WF$_6$/α-quartz SiO$_2$(0001) (9.7 F nm⁻²), 0.70 intact molecules per nm² | RPBE-D3//r2SCAN+rVV10 (remark: not checked against measurements) | adsorption energy (negative if bound) -0.21 eV
aqueous cleavage of the Si-O bond of Si(OH)3-OSO2OH (a cluster model of SiO2 in sulfuric acid) by OH⁻ with N(CH3)4⁺, 3 extra explicit H2O, [preassociated etchant] = 1 M, associative mechanism | r2SCAN-D4/SMD//B3LYP-D4 (remark: this method missed its lab check; the change with temperature is unreliable; rough, as its top isn't a saddle) | log10 of the Eyring rate per bond in s⁻¹ (80 °C, 1 mol/L of preassociated etchant) 6.3
adsorbed CH$_2$OH on the iridium (111) surface already bearing 1.9 methylcyclopentadienyl groups per square nanometer, A = 1.61 nm² | rev-vdW-DF2 | shortest bond from adsorbate C to surface Ir 2.09 Å | C-H bond length within the adsorbate 1.10 Å | C-O bond length within the adsorbate 1.47 Å | O-H bond length within the adsorbate 0.98 Å
monoclinic zirconia (space group P2$_1$/c), nearest-neighbor Cl$_{\mathrm{O}}$–V$_{\mathrm{O}}$ pair, charge +2, spin 1/2, on the O site with 3 Zr at a mean 2.09 Å and the O site with 3 Zr at a mean 2.09 Å, about C1 symmetry, nucleus: Zr with 6 O at 2.03 to 2.29 Å and 1 Cl at 2.55 Å, 6.07 Å from the atom with the most spin | DD-PBE0 on HSE06 geometries | net spin on the atom (in its Voronoi cell) 0.015 electrons
Nb (space group Im-3m), Zn on Nb's site at the 1/2⟨111⟩ 71° mixed dislocation, Burgers vector 1/2⟨111⟩, line along ⟨111⟩, glide plane (110), one defect per 8.5 Å of line | DFT (PBEsol) | distance from Zn to its nearest atom (at the core) 2.58 Å | Löwdin charge of Zn (at the core) 1.09 e | distance of its best site from the core's centre 1.5 Å | excess Voronoi volume of its best site in the clean core -4.1 %
antiferrodistortive strontium titanate, V$_{\mathrm{Ti}}$, total spin moment of 0 μB in the 0 charge state and 1 μB in the -1 charge state, with a metastable structure in the 0 charge state | HISS + one-dimensional multiphonon theory with HSE06 coupling (remark: a lower electronic state was found; one charge is never the lowest (negative U); depends on the cell's size; may include a distortion of the host itself; other routes probably dominate; such values missed their lab check badly, and real capture can be far faster) | direct multiphonon capture cross-section at 300 K (hole capture at charge -1) 8.5e-19 cm²
uncovered (111) face of platinum, Mo atom (bonded to 6 C) of intact adsorbed Mo(CO)6, surface coverage 0.94 nm⁻² | RPBE ΔSCF on r2SCAN+rVV10 geometries (remark: its lab check passed, but had no case like this; its calibration, in a metal, may not carry over; at best metastable, as a reacted form is lower; less sure for a transition metal in a compound) | core-level Mo 3d5/2 binding energy (from the Fermi level, calibrated to one measured line) 227.86 eV
bcc-W Σ11[1-10](332) STGB with C impurities, interstitial site, solute coverage 1.06 atoms/nm² | PBEsol+SOC + Landauer transport (remark: the same calculation in r2SCAN missed its lab check on pure metals' clean boundaries; the functionals differ widely on the added resistance; may not be converged) | specific resistance added to the clean boundary's -0.2 fΩ m² | specific resistance 1.77 fΩ m² | mean electron reflection probability 58.2 % | Landauer conductance per area 0.3289 ×10¹⁵ S/m²
the transition state of the gas-phase ligand exchange Ta(N(CH3)2)5 + BH3 → TaH(N(CH3)2)4 + BH2N(CH3)2, singlet path, step 2 of 2 | ωB97X-D3(BJ) | Ta-N distance (bond that the reaction breaks) 3.40 Å | Ta-N Mayer bond order (bond that the reaction breaks) 0.03 | B-H distance (bond that the reaction breaks) 1.83 Å | B-H Mayer bond order (bond that the reaction breaks) 0.20 | Ta-H distance (bond that the reaction forms) 1.80 Å | Ta-H Mayer bond order (bond that the reaction forms) 0.78
wurtzite aluminum nitride, nearest-neighbor S$_{\mathrm{N}}$–Zr$_{\mathrm{Al}}$ pair, charge +1, spin 1/2, about Cs symmetry, nucleus: S with 3 Al at 2.20 Å and 1 Zr at 2.44 Å, part of the defect, 2.44 Å from the atom with the most spin | HSE06 hybrid DFT (remark: the isotropic part lacks core polarization) | principal ³³S hyperfine value (smallest in size) -8.92 MHz | principal ³³S hyperfine value (middle in size) -10.5 MHz | principal ³³S hyperfine value (largest in size) -12.2 MHz
amorphous ternary oxide containing indium and zinc in a mole ratio of 2 to 1, In atom (bonded to 5 O; 2.84 Å from the defect) at an O vacancy (charge +2; the missing O was bonded to 3 In; nearest metals In at 2.1 Å, In at 2.5 Å, In at 2.8 Å, Zn at 3.0 Å and Zn at 3.3 Å) | LAK on r2SCAN geometries (remark: such values missed their lab check, which had only other elements; a learned potential made the glass; includes a lasting rearrangement of the glass) | quadrupole coupling C_Q of ¹¹⁵In 210 MHz
Al$_2$O$_3$(1-102) (α phase, clean surface), ordered monolayer of the amine C10H6F17N (R-NH2 → RNH2*, R = 1H,1H,2H,2H-perfluorodecyl), packing density 2.05 molecules/nm², 1 per supercell | rev-vdW-DF2 | number of gauche bonds in the tails 0 per cell | mean number of bonds to the surface 1 per molecule | bond length from the molecule's N to the surface's Al 2.01 Å